Simulation summary

DFT (PBE) gives TaNbV2O10 (P1) (remark: doubtful: it includes the strain energy of another functional's geometry) an energy relative to the composition-weighted average of NbVO5 and TaVO5 in their Cm forms of 2.173 meV/atom.